rSCAN run on monoclinic Sn5MgO6 (No. 6) finished: electron effective mass m* = 0.45 m0
MACE-MPA-0 (machine-learned potential) run on NaCl-type TiB finished: shear modulus (VRH average) = 100.0 GPa, E_VRH = 255.3 GPa, C11 = 415.5 GPa, C12 = 77.31 GPa, C44 = 69.35 GPa, Poisson's ratio (Voigt–Reuss–Hill average) = 0.276 [expt.: TiB (Pnma): Young's modulus = 371 GPa]
r²SCAN run on tetragonal CdZnTe2 (No. 115), ε_biax = +1.2% in the (110) plane finished: hole conductivity effective mass (directional harmonic mean) = 0.212 m0, E_strain = 1.478 meV per atom, average of the two in-plane principal stresses (tension taken as positive) = 0.608 GPa
PBEsol run on rhombohedral VAlO3 (No. 148), ε_biax = -4.5% in the (0001) plane finished: out-of-plane strain ε⊥ for the (0001) orientation = 3.551 %
r²SCAN run on monoclinic GaAl2BAs4 (No. 8) finished: cell volume per atom = 20.5 Å³ per atom
revPBE run on orthorhombic Cd2SeS (No. 31), ε_biax = +0.5% in the (001) plane finished: E_strain = 0.187 meV per atom, average of the two in-plane principal stresses (tension taken as positive) = 0.202 GPa
PBE+D3 run on cubic C (No. 227) (remark: doubtful: the result may have an error that comes from the set-up or the analysis) finished: electron effective mass m* = 0.40 m0 [expt.: electron mass = 0.386 m_e (diamond, single crystal, conductivity, time-resolved cyclotron resonance)]
PET-OMat-S (machine-learned potential) run on orthorhombic Hf3W5N8 (No. 25) finished: cell volume per atom = 10.7 Å³ per atom